Calculated properties

crystal, symmetry, theory, V/N [Å³ per atom]
BaBiPo2Te, P21/m, rev-vdW-DF2, 38
KHgSnF6, P1, DFT (r2SCAN), 18